First-principles data

## NbWCN (Pm)
GGA-PBEsol results
remark: doubtful
electron-phonon coupling constant λ: 0.114
electrons' mean free path at 300 K: 22.65 nm

## Ba$_2$LuNbO$_6$ (Fm-3m, cubic)
BEEF-vdW results
remark: without LO-TO splitting
highest zone-center phonon frequency: 769 cm-1

## AsBe$_2$Li$_2$P (P4mm, tetragonal)
GGA-PBEsol results
mean electron effective mass: 0.31 m_e

## Al$_3$InP$_3$Sb (P3m1, trigonal)
HSE results
bulk modulus: 74 GPa

## La5YSc2O12 (P1)
SG4 results
remark: doubtful
hole mass (harmonic mean over directions): 3.712 m_e

## KSbSe$_2$ (R-3m, rhombohedral)
MS0 results
formation energy: -0.7 eV/atom

## Al$_2$C$_2$NbZr$_3$ (P3m1, trigonal)
PET-OMat-S (machine-learned potential) results
remark: without LO-TO splitting
highest zone-center phonon frequency: 600 cm-1

## RuPdAs (P4/nmm)
PBEsol+DMFT results
largest lasting moment of a d shell in the paramagnet: 0.230 μB
largest instantaneous moment of a d shell: 1.497 μB
mass enhancement of the quasiparticles: 1.202